Simulation summary

With DFT-r2SCAN, we obtain for non-crystalline Si₂₁.₆Y₁₅O₅₈.₃N₅.₁ (remark: a learned potential made the glass) a formation energy per atom of -3.111 eV per atom. With DFT-r2SCAN, we obtain for non-crystalline Si-Al-O (cation ratio Si:Al = 68:32) (remark: a learned potential made the glass) a formation energy per atom of -2.948 eV per atom. Calculations on non-crystalline germanium-silicon-arsenic-tellurium-selenium (24 at.% Ge, 13 at.% Si, 19 at.% As, 9.7 at.% Te and 34.3 at.% Se) with r2SCAN+D3 (remark: a learned potential made the glass) yield a formation energy per atom of -0.104 eV per atom. Calculations on non-crystalline Si₃₃.₉Ti₃.₃O₃₉.₆N₂₃.₂ with DFT-r2SCAN (remark: a learned potential made the glass) yield a formation energy per atom of -2.129 eV per atom. Calculations on amorphous Ge27Si8Se47.5Te17.6 with r2SCAN+D3 (remark: a learned potential made the glass) yield a formation energy per atom of -0.160 eV per atom. Calculations on non-crystalline Si-Ta-Al-Ti-O (cation ratio Si:Ta:Al:Ti = 36:29:27:8) with DFT-r2SCAN (remark: a learned potential made the glass) yield a formation energy per atom of -2.981 eV per atom. With r2SCAN+D3, we obtain for non-crystalline arsenic-selenium-sulfur (20 at.% As, 47.2 at.% Se and 32.8 at.% S) (remark: a learned potential made the glass) a formation energy per atom of 0.034 eV per atom. With r2SCAN+D3, we obtain for non-crystalline germanium-silicon-tellurium-selenium (19 at.% Ge, 12 at.% Si, 35.2 at.% Te and 33.8 at.% Se) (remark: a learned potential made the glass) a formation energy per atom of -0.125 eV per atom.